DFT results

Calculations on polar orthorhombic Hf0.5Zr0.5O2 (space group Pca2_1) with 6.25% of the cations replaced by La and 6.25% by Ta ((001) film at -2% biaxial strain, one quasi-random Hf14Zr14La2Ta2O64 cell) with r²SCAN+rVV10 yield a density of 8.491 g/cm³ and an effective polar vibrational mode frequency of 310 1/cm.
With rev-vdW-DF2//r²SCAN+rVV10, we obtain for the removal of one surface atom as MgF2(g) on initially bare MgO(100), after replacing 2.8 O per nm² by 2 F each (1.41 nm² cell) (remark: not checked against measurements; a rebuilt layer, which a real surface needn't reach; an upper bound) a lowest removal energy found among the sites, with any ligands supplied by the surface of 4.71 eV.
Calculations on an O atom (neighbours Ga at 1.85 Å (which has 4 O), Ga at 1.87 Å (5 O), Ga at 2.07 Å (5 O)) in amorphous multicomponent oxide with In, Ga and Zn cations in a mole ratio of 2:2:1 (defect-free, quenched sample 3, 1 eV broadening, energy scale calibrated to ZnO's measured peak) with r²SCAN with half a core hole (remark: not checked against measurements; a learned potential made the glass) yield an O K-edge absorption cross section at the 1st of 4 peaks of 1.30 Mb, a X-ray absorption cross-section σ at the 2nd of 4 O K-edge peaks of 0.90 Mb, a σ_abs at the 3rd of 4 O K-edge peaks of 0.81 Mb and a cross section at the 4th of 4 maxima in the O K-edge XANES of 0.43 Mb.
Calculations on the elementary step Al(CH3)3Cl* → Al(CH3)3* + Cl* on the Al-terminated (110) surface of γ-TiAl with harmonic transition-state theory on RPBE//rev-vdW-DF2 (remark: only an estimate, as no saddle converged) yield a log10 of the forward rate constant in s⁻¹ at 200 °C of 7.4, a log10 of the forward rate constant in s⁻¹ at 300 °C of 8.3, a log10 of the forward rate constant in s⁻¹ at 400 °C of 9.0 and a log10 of the reverse rate constant in s⁻¹ at 300 °C, per site at unit coverages of 8.9.
Calculations on gaseous NbO(OMe)3 (name: trimethoxooxoniobium) with ωB97M-V//ωB97X-D3(BJ) yield a contribution of niobium 4d atomic orbitals to the molecular orbital holding the excess electron in the relaxed anion of 62 %, a contribution of oxygen 2p atomic orbitals to the molecular orbital holding the excess electron in the relaxed anion of 17 %, a contribution of niobium 5s atomic orbitals to the molecular orbital holding the excess electron in the relaxed anion of 16 % and an rms radius of the anion orbital holding the extra electron after geometry relaxation of 1.7 Å.
With ωB97M-V//PBE0-D3(BJ), we obtain for the gas-phase reaction ZrBr(OMe)3 → ZrBr(OMe)2 + OMe (remark: not checked against measurements) a bond dissociation enthalpy at 298 K of 469.2 kJ/mol, a G(products) − G(reactants) at 298 K and 1 bar of 417 kJ/mol, a G(products) − G(reactants) at 500 K and 1 bar of 378 kJ/mol and a G(products) − G(reactants) at 700 K and 1 bar of 340 kJ/mol.
With r²SCAN+rVV10//rev-vdW-DF2, we obtain for the formation of Ni* and cyclo[CCHCHCHCH]* from Ni(cyclo[CCHCHCHCH])* on the NiSi2(111) surface terminated by Si atoms (remark: the same calculation in rev-vdW-DF2 missed its lab check; no saddle was found on the path) an energy of the highest point on the proposed path relative to the adsorbed reactant of 0.77 eV.
With CCSD(T)//ωB97X-D3(BJ), we obtain for gaseous GeOCl2 (name: dichlorooxogermanium) an ionisation energy (vertical) of 11.04 eV.